Computed values

Formula & Case & Theory & Remark & Change in the mean binding-energy difference O 1s less Zn 2p (relative to crystalline ZnO, highest of 7 quenched samples) [eV] & Scatter (1σ) of the change in the mean binding-energy difference O 1s less Zn 2p (over 7 quenched samples) [eV] \\
\hline
amorphous oxide of In and Zn in the atomic ratio 5:1 & no defects & HSE06 ΔSCF on r2SCAN geometries & such values missed their lab check; a learned potential made the glass & -0.34 & 0.08 \\